Mo5NiIr4 in P4/mmm was studied in r2SCAN meta-GGA, where its magnetic moment on the nickel atom equals 0.42 μB.
SnEuI4 in #12 was studied in r2SCAN+rVV10, where its magnetic moment on the europium atom equals 6.92 μB.
Fe2YGeSi in #107 was studied in r2SCAN meta-GGA, where its magnetic moment on the iron atom equals 2.67 μB, its magnetic moment on the germanium atom equals -0.05 μB and its magnetic moment on the silicon atom equals -0.06 μB.
Within r2SCAN+U, ULiK2Br6 in #225 is found to have a magnetic moment on the uranium atom of 2.77 μB.
Within r2SCAN+rVV10, Tl9GdTe6 in I4/m is found to have a magnetic moment on the gadolinium atom of 7.03 μB.
CoTl2Na2F6 in #12 was studied in r2SCAN+U, where its magnetic moment on the cobalt atom equals 2.65 μB.
ZnCo2La in #160 was studied in r2SCAN meta-GGA, where its magnetic moment on the lanthanum atom equals -0.09 μB and its magnetic moment on the zinc atom equals -0.03 μB.
Ti2FeAl2 in I41/amd was studied in r2SCAN meta-GGA, where its magnetic moment on the titanium atom equals -0.17 μB and its magnetic moment on the iron atom equals 0.54 μB.